With r2SCAN, we obtain for Ni4La3 (No. 63) an energy of formation of -0.27 eV/atom. With r2SCAN, we obtain for Sc2AgAl (P4/mmm) an energy of formation of -0.37 eV/atom. Calculations on EuRb2F4 (No. 139) with r2SCAN yield an energy of formation of -3.32 eV/atom. Calculations on K5(PO4)F2 (Amm2) with r2SCAN yield an energy of formation of -2.52 eV/atom. With r2SCAN+U+rVV10, we obtain for Rb2MnBr2Cl2 (Immm) an energy of formation of -1.82 eV/atom. Calculations on Ga2Ni6H (No. 225) with r2SCAN yield an energy of formation of -0.29 eV/atom. Calculations on Li2Ba6Pb3P12O40 (No. 2) with r2SCAN yield an energy of formation of -2.66 eV/atom. Calculations on TlSbP2Se6 (No. 4) with r2SCAN+rVV10 yield an energy of formation of -0.26 eV/atom. With r2SCAN, we obtain for Cu2Ca2Si3 (No. 63) an energy of formation of -0.43 eV/atom. With r2SCAN, we obtain for Ag2Pd5V (No. 139) an energy of formation of -0.18 eV/atom. With r2SCAN+rVV10, we obtain for U3AcCs4Se8 (No. 166) an energy of formation of -1.74 eV/atom. With r2SCAN, we obtain for PtNbTa6 (No. 38) an energy of formation of -0.19 eV/atom. With r2SCAN+rVV10, we obtain for KLiSnBr6 (P-31c) an energy of formation of -1.24 eV/atom. Calculations on La2Mg5 (Ibam) with r2SCAN yield an energy of formation of -0.06 eV/atom. With r2SCAN, we obtain for Ta2ZrN4 (No. 63) an energy of formation of -1.44 eV/atom. With r2SCAN+U, we obtain for Cu2Nd2Ba4O9 (No. 118) an energy of formation of -2.69 eV/atom.